| crystal | space group | method | magnetic moment per atom [Bohr magnetons per atom] |
|---|---|---|---|
| Co2AuCu | P4/mmm | DFT (PBEsol) | 0.87 |